When ScNpO4 (scandium neptunium oxide) (Cmmm) is calculated with r2SCAN, the c-axis electron effective mass is 10 mₑ.
When MnGeO (Pmn2_1) is calculated with r2SCAN, the magnetisation μ_0M is 1.11 T and the spin polarization at E_F is 32 %.
We ran r2SCAN on Cu3Sb (P63/mmc) and found that its calculated electronic band gap is 0.00 eV.
When Tl3Mn2PdCl9 (thallium manganese palladium chloride) (P-3m1) is calculated with r²SCAN+U+rVV10, the electron effective mass is 0.81 mₑ.
We ran r²SCAN+rVV10 on KBa2P (R3m) and found that its magnetisation μ_0M is 0.040 T and its spin polarization at E_F is 41 %.
When Li3PO4 (Pnma) is calculated with r2SCAN, the elastic shear modulus is 44.0 GPa, the tensile modulus is 111 GPa, the Poisson coefficient is 0.26, the ρ is 2.46 g/cm³, the inverse volume compressibility is 76.2 GPa and the universal anisotropy is 0.19. When it is measured, the density is 2.45 g/cm³ (orthorhombic (S1_2)).
We ran r2SCAN on intermetallic Sc3AgAl (Cmcm) and found that its Sc 3d contribution to N(E_F) in states per eV per Sc atom is 0.83, its Ag 4d contribution to N(E_F) in states per eV per Ag atom is 0.12 and its Al 3p contribution to N(E_F) in states per eV per Al atom is 0.41.
We ran r2SCAN on intermetallic La2RhAgAu (P2_1/m) and found that its ε″ (interband, 3 eV) is 13 and its ε″ (interband, 5 eV) is 6.8.
When NaYIn4S8 (sodium yttrium indium sulfide) (R3m) is calculated with r²SCAN+SOC, the magnitude of the valence-band spin splitting is 6 meV, the k-linear spin-splitting coefficient of the valence band is 0.12 eV Å and the conduction band spin-splitting energy is 0.00 meV.
When Pb2InPuBr8 (lead indium plutonium bromide) (P2/m) is calculated with r²SCAN+rVV10, the electron effective mass is 14.00 mₑ.
When Na2SbAsTe4 (P2/m) is calculated with r²SCAN+rVV10, the mean atoms-in-molecules (AIM) basin volume for Na is 10.3 Å³, the mean atoms-in-molecules (AIM) basin volume for Sb is 24.4 Å³, the mean atoms-in-molecules (AIM) basin volume for As is 20.5 Å³ and the mean atoms-in-molecules (AIM) basin volume for Te is 43.0 Å³.
We ran r2SCAN on intermetallic HfCu5Al7 (Imm2) and found that its product of resistivity and electron mean free path along the least favourable axis is 28.4 ×10⁻¹⁶ Ω m².